formula	case	functional	remark	interfacial Ti–O contact density (Ti in the film, O in the electrode) [per nm²]	min. contact length (film Ti to electrode O) [Å]	average Ti(film)–O(electrode) contact distance [Å]	interfacial O–Sr contact density (O in the film, Sr in the electrode) [per nm²]	min. contact length (film O to electrode Sr) [Å]	average O(film)–Sr(electrode) contact distance [Å]
P4mm PbTiO3(001) slab between two SrO-terminated SrRuO3(001) electrodes held at the same potential	13 cation planes thick, ending in TiO2, cubic perovskite SrRuO3 strained to fit the film, abrupt single-domain model, polarity named as it started, at the interface that the polarization points away from	r2SCAN+rVV10	not checked against measurements; the film lost most of its polarization as it relaxed	6.6	2.00	2.00	26.6	2.68	2.68